Calculated properties

formula	space group	theory	result
GaBNP	#187	r2SCAN+rVV10	m_e* 0.25 m_e
TiHfMgBaO₆	#216	DFT-PBEsol	ΔE_f -2.99 eV/atom